{"compound": "PdNi", "space_group": "R-3m", "method": "PW91", "total magnetic moment per atom [μB/atom]": 0.54}
{"compound": "NaMnP (sodium manganese phosphide)", "space_group": "P4/nmm, tetragonal", "method": "PBE", "total magnetic moment per atom [μB/atom]": 0.44}
{"compound": "NiAs-type CrTe (11-20)", "system": "8.1 Å slab", "method": "PBEsol", "total magnetic moment per atom [μB/atom]": 1.89}
{"compound": "hexagonal FeMnP", "space_group": "P-62m, hexagonal", "method": "r2SCAN", "total magnetic moment per atom [μB/atom]": 1.51}
{"compound": "NiFe", "space_group": "R-3m", "system": "(10-10) surface, 3.6 Å film", "method": "PBE", "total magnetic moment per atom [μB/atom]": 1.82}
{"compound": "CoFe intermetallic", "system": "slab model of the (001) surface, ~8 Å thick ({110} of the parent cubic lattice)", "method": "revPBE", "total magnetic moment per atom [μB/atom]": 2.19}
{"compound": "CeTe", "space_group": "Fm-3m", "system": "(001) surface, 6.2 Å film", "method": "PBEsol", "total magnetic moment per atom [μB/atom]": 0.56}
{"compound": "FeCo2Ni5 intermetallic", "space_group": "Pm, monoclinic", "method": "vdW-DF-cx", "total magnetic moment per atom [μB/atom]": 1.11}
{"compound": "FeCoO4 (iron cobalt oxide)", "space_group": "P2/m, monoclinic", "method": "optB88-vdW", "total magnetic moment per atom [μB/atom]": 0.49}
{"compound": "Co2Pd intermetallic", "space_group": "I4/mmm, tetragonal", "method": "PBE", "total magnetic moment per atom [μB/atom]": 1.29}
{"compound": "Heusler AlMn2V (110)", "system": "10.1 Å slab", "method": "r2SCAN", "remark": "doubtful", "total magnetic moment per atom [μB/atom]": 1.17}
{"compound": "MnFe2CoNi2 intermetallic", "space_group": "P2/m, monoclinic", "system": "(001) face, 12.2 Å slab", "method": "WC", "total magnetic moment per atom [μB/atom]": 2.03}
{"compound": "Fe4Co intermetallic", "space_group": "I4/m, tetragonal", "system": "(110) face, 13.3 Å slab", "method": "PBEsol", "total magnetic moment per atom [μB/atom]": 2.43}
{"compound": "ε-FeSi (001)", "system": "8.8 Å slab", "method": "r2SCAN", "total magnetic moment per atom [μB/atom]": 0.70}
{"compound": "PtCrSb2 (platinum chromium antimonide)", "system": "slab model of the (10-10) surface, about 7 Å thick, with arsenic in place of the outermost antimony", "method": "PBEsol", "total magnetic moment per atom [μB/atom]": 0.81}
{"compound": "FeCo2NiB2 (iron cobalt nickel boride)", "space_group": "Fmm2, orthorhombic", "system": "(110) face, 5.4 Å slab", "method": "PBEsol", "total magnetic moment per atom [μB/atom]": 0.80}